We ran r²SCAN ΔSCF on r²SCAN+rVV10 geometries on a C atom (in a molecule with no bond to the surface; bonded to 2 H and 2 C; one of 2 alike) of intact adsorbed 3-hexyne on low-cristobalite SiO2 (101) facet carrying trimethylsilyloxy groups at 2.4/nm² and OH at 2.4/nm² (coverage 0.61 × 10¹⁴ cm⁻²) (remark: its lab check passed, but had no case like this; one of several forms of this termination; at best metastable, as a reacted form is lower) and found that its C 1s binding energy (referenced to the vacuum level of the adsorbate-free surface, calibrated to one measured line) is 290.64 eV.
When the La_Hf-v_O associate in o-hafnium(IV) oxide (Pca2_1) (charge 0, spin 1/2, on the O site with 3 Hf at a mean 2.10 Å, about C1 symmetry, nucleus: O with 4 Hf at 2.09 to 2.32 Å, 2.2 Å from the atom with the most spin) is calculated with HSE06 (remark: the electron may be partly the host's own), the p-orbital spin population in the atom's PAW sphere is 0.022 electrons.